First-principles data

compound	symmetry	functional	energy separation to the next conduction band at the CBM [eV]	smallest energy separation to the next band among states near the valence band maximum [eV]	hole effective mass in the lightest direction [m_0]	largest principal effective mass of holes [m_0]	energy separation between the VBM and the opposite-spin valence band edge [eV]	VB1–VB2 splitting at the VBM [eV]
K2SnTe2	Cmc2_1	r²SCAN+rVV10	0.30	0.00	0.91	2.38	0.00	0.15
Cs2NaAsBr6	Fm-3m	r²SCAN+rVV10	1.28	0.21	2.21	2.21	0.00	0.60
orthorhombic SrPbO3	Pnma	r²SCAN	2.31	0.00	0.89	1.80	0.00	0.07
AgMg2GaTe4	I-42m	r²SCAN+rVV10	0.87	0.03	0.73	0.83	0.00	0.10
Cs2AgSbBr6 double perovskite	Fm-3m	r²SCAN+rVV10	2.39	1.08	0.36	0.36	0.00	1.18
AgCd2InSe4	I-42m	r²SCAN+rVV10	2.35	0.03	0.53	0.80	0.00	0.11
ilmenite CdSnO3	R-3	r²SCAN	4.56	0.00	2.05	6.64	0.00	0.22
TiW2O8	C2/c	r²SCAN	0.51	0.02	1.82	5.28	0.00	0.12
InSb3Se6	P21/m	r²SCAN+rVV10	0.24	0.76	0.24	2.55	0.00	0.96
laurionite-type Sr(OH)I	-	r²SCAN	0.43	0.00	0.41	10.13	0.00	0.07
Lu2SiI2	R-3m	r²SCAN	2.80	0.00	0.55	28.08	0.00	0.00
MgAl2GeN4	I-42m	r²SCAN	0.15	0.00	1.99	2.00	0.00	0.00
Sn2Sb2Te4S	P-3m1	r²SCAN+rVV10	0.28	0.61	0.08	0.19	0.00	0.79
LuInO3	P6_3cm	r²SCAN	1.25	0.00	1.55	4.54	0.00	0.07
Cu2InBSe4	I-4	r²SCAN+rVV10	1.14	0.00	0.86	1.10	0.00	0.00
Sc2S3-type Lu2Se3	-	r²SCAN	0.00	0.00	0.69	0.79	0.00	0.01
ZnHfN2	P3m1	r²SCAN	2.07	0.00	0.44	1.61	0.00	0.00
Ag2ZnSnS4	I-42m	r²SCAN+rVV10	2.20	0.00	0.79	0.90	0.00	0.00
YMoN3	Pna2_1	r²SCAN+rVV10	0.15	0.00	1.87	2.66	0.00	0.22